{"formula": "amorphous In-Ga-Zn oxide (In:Ga:Zn = 10:1:1)", "case": "In atom (bonded to 4 O and 2 H; to 5 O without the defect; 1.88 Å from the defect) at an O vacancy holding two H (charge 0; as two H on metals; the missing O was bonded to 4 In; nearest metals In at 2.1 Å, In at 2.2 Å, In at 2.3 Å, In at 2.3 Å and In at 3.4 Å)", "xc": "r²SCAN", "remark": "not checked against measurements; a learned potential made the glass; with the core hole its sign may differ", "initial-state indium 1s core-electron binding energy minus its mean value in the film without defects [eV]": 0.08, "In 1s binding energy shift in the initial-state approximation, relative to the same atom without the defect [eV]": 0.12}